compound, symmetry, system, method, remark, result, lab value
tetragonal Ag7BrCl48Cs16In8, "I4/mmm, tetragonal", -, HSEsol, -, ΔH_f -1.53 eV per atom, -
orthorhombic terbium bismuth oxide Tb3BiO7, "Cmcm, orthorhombic", -, hybrid DFT (HSE06), 4f levels left out, calculated band gap 2.95 eV, -
MnNiSi, P-62m, -, DFT (r2SCAN), the magnetic order is undecided, net spin moment 1.09 μB per atom, "MnNiSi (phase not stated): saturation moment per atom = 0.837 μB (4.2 K, at 21.6 kOe)"
hexagonal Ni2SbTe, "P-6m2, hexagonal", -, DFT (r2SCAN), -, volume 17.7 Å³ per atom, -
tetragonal N4TeWZn4, "I-4, tetragonal", -, DFT (r2SCAN), -, shear modulus 53 GPa; E-modulus 139 GPa, -
Pt4Al, I4/m, -, DFT (r2SCAN), the magnetic order is undecided, net spin moment 0.06 μB per atom, -
orthorhombic Ce7O24Pa2Pt2Y2, "Imm2, orthorhombic", -, hybrid DFT (HSE06), -, calculated band gap 2.12 eV, -
Pb4CuV3O12, P-3, -, hybrid DFT (HSE06), -, volume 16.3 Å³ per atom, -
orthorhombic bismuth tungsten oxide Bi2WO6, "Aea2, orthorhombic", -, DFT (r2SCAN), -, D_calc 9.23 g cm⁻³; E_hull (compound itself excluded from the hull) -44 meV atom⁻¹; E_coh per atom 5.13 eV per atom, Bi2WO6 (Pca21): density = 9.5 g/cm³
rhombohedral silver titanium sulfide Ag3Ti4S8, "R3m, rhombohedral", -, hybrid DFT (HSE06), -, calculated band gap 0.73 eV, -
triclinic AlGeO28Si7Y7, "P1, triclinic", -, PBE0, -, ΔH_f -3.24 eV per atom, -
cubic potassium nickel oxide K2Ni2O3, "I213, cubic", "ion: O, by: vacancy, directions: 3", a learned potential (on structures that it relaxed and DFT didn't), -, O vacancy migration barrier for 3D diffusion (machine-learning potential) 0.49 eV, -
monoclinic As2OsSe, "P21/c, monoclinic", -, DFT (r2SCAN), -, ΔH_f -0.27 eV per atom, -
G-phase Nb6Ni16Si7, -, -, DFT (r2SCAN), -, bulk modulus B 237 GPa, -
LaZr4C2N3, R-3m, -, DFT (PBEsol), -, D_calc 7.21 g cm⁻³; E_hull (compound itself excluded from the hull) 17 meV atom⁻¹; D(E_F) 0.23 per eV per atom, -
NaErSiO4, Pnma, F on O's site, the study of a defect in HSE06 (on r²SCAN's structures), 4f levels left out, E_C − E_D of the dopant (HSE06) 1.44 eV; defect acceptor charge transition level (CTL) relative to E_V from the HSE06 hybrid functional 4.67 eV; ionisation energy of the defect's deepest level with respect to the nearer band edge (HSE06) 1.44 eV, -